Computed values

* MnGeO$_2$ (Cmc2$_1$, No. 36), (010) plane strained biaxially by +1%: r²SCAN+rVV10 maximum first-shell bond length around germanium 1.909 Å, ε$_⊥$ (normal to the (010) plane) -0.959 %
* LaAgInGa$_2$ (Imm2, No. 44): BEEF-vdW E$_f$ -0.40 eV atom⁻¹
* Rb$_2$CuAuC$_4$ (P4/mmm, No. 123): GGA-PBEsol compression modulus 35 GPa
* BaSrAgBi (F-43m, No. 216), (111) plane strained biaxially by +2%: AM05 elastic strain energy 5.126 meV atom⁻¹, average in-plane normal stress (+ tensile, − compressive) 1.184 GPa
* NbCo$_6$Al$_5$ (Cmmm, No. 65): GGA-PBEsol average volume per atom 11.8 Å³/atom
* MgHfCo$_2$ (Fm-3m, No. 225): r²SCAN+SOC DOS within ~0.2 eV of E$_F$ 0.207 states/eV per atom
* C4H8N3O4P (P1), at 1.5 GPa: LMBJ computed minimum direct band gap 4.418 eV
* BaSrPb (P4/nmm, No. 129), lattice fixed to that of BaCaPb: PET-OMat-S (machine-learned potential) Hill-averaged shear modulus G$_H$ 13.65 GPa, Young's modulus (Voigt–Reuss–Hill average) 35.29 GPa, elastic constant C$_{11}$ 47.83 GPa, elastic constant C$_{12}$ 13.67 GPa, elastic constant C$_{13}$ 20.23 GPa, elastic constant C$_{33}$ 53.77 GPa